Calculated properties

crystal  space group  case  theory  remark  result  expt.
tetragonal O₃SrZr  -  -  r2SCAN+rVV10  doubtful: it includes the strain energy of another functional's geometry  formation energy -3.69 eV/atom  O3SrZr (Pnma): formation enthalpy -1767.3 kJ/mol, or -3.6634 eV/atom (298 K)
TaNbP2  Pc  (010) surface, 9.4 Å film  GGA-PBEsol  -  surface formation energy 2.62 J m-2  -